{"compound": "LuScSbBi(11-20) surface", "space_group": "#160", "system": "4.3 Å thick film", "method": "WC", "surface energy σ [J/m2]": 1.0}
{"compound": "intermetallic Fe2PtPd(110) surface", "space_group": "#47", "system": "6.5 Å thick film", "method": "DFT (LDA)", "remark": "doubtful: it includes the strain energy of another functional's geometry", "surface energy σ [J/m2]": 2.4}
{"compound": "Pb5S2Se3(100) surface", "space_group": "#139", "system": "6.4 Å thick film", "method": "DFT-PBEsol", "surface energy σ [J/m2]": 0.6}
{"compound": "PdSeS(001) surface", "space_group": "#14", "system": "8.7 Å thick film", "method": "DFT-PBEsol", "surface energy σ [J/m2]": 0.6}
{"compound": "intermetallic Hf5Zr(11-20) surface", "space_group": "#187", "system": "6.3 Å thick film", "method": "DFT-PBEsol", "surface energy σ [J/m2]": 2.0}
{"compound": "rutile MoO2", "space_group": "P42/mnm", "system": "(100) surface, 11.5 Å film", "method": "MACE-MPA-0 (machine-learned potential)", "surface energy σ [J/m2]": 1.1}
{"compound": "Cd2AsI(11-20) surface", "space_group": "#160", "system": "6.7 Å thick film", "method": "PET-OMat-S (machine-learned potential)", "surface energy σ [J/m2]": 0.2}
{"compound": "indium gallium arsenide InGaAs2", "space_group": "#8", "system": "(010) surface plane, 8.3 Å thick film", "method": "r2SCAN+D3(BJ)", "remark": "doubtful: it includes the strain energy of another functional's geometry", "surface energy σ [J/m2]": 0.7}